Simulation summary

[rev-vdW-DF2] hydroxylated α-Al2O3(1-102), with 4.1 terminal OH and 4.1 bridging OH per nm², ordered monolayer of the silanetriol C10H7F17O3Si (O-H* + R-Si(OH)3 → O-Si(OH)2R* + H2O, R = 1H,1H,2H,2H-perfluorodecyl), 2.74 molecules per nm², 2 per cell (remark: not checked against measurements; the silanes aren't cross-linked): reaction energy per molecule relative to the uncoated surface and gas-phase molecules (negative = favorable) = -2.49 eV, areal reaction energy ΔE/A (uncoated surface and gas as reference, ΔE < 0 favorable) = -6.8 eV/nm²
[BEEF-vdW on rev-vdW-DF2 geometries] bare CoSi2(111), ending in a Si-Co-Si trilayer, ordered monolayer of the carboxylic acid C13H26O2 (R-COOH → RCOO* + ½ H2, R = dodecyl), molecules packed at 3.28 per nm², 2 to a cell (remark: not checked against measurements): reaction energy per molecule relative to the uncoated surface and gas-phase molecules (negative = favorable) = -1.58 eV, substrate workfunction (WF) before SAM deposition = 5.37 eV
[optB88-vdW on rev-vdW-DF2 geometries] clean Ta(110) single-crystal surface, ordered monolayer of the thiol C11H24OS (R-SH → RS* + ½ H2, R = 11-hydroxyundecyl), molecules packed at 3.72 per nm², 2 to a cell (remark: not checked against measurements): reaction energy per molecule relative to the uncoated surface and gas-phase molecules (negative = favorable) = -4.02 eV
[r2SCAN+rVV10 on rev-vdW-DF2 geometries] unmodified MgO (100) surface, ordered monolayer of the carboxylic acid C9H18O2 (R-COOH → RCOO* + H*, R = octyl, H* on a surface anion), molecules packed at 4.55 per nm², 2 to a cell (remark: not checked against measurements): reaction energy per molecule relative to the uncoated surface and gas-phase molecules (negative = favorable) = -2.25 eV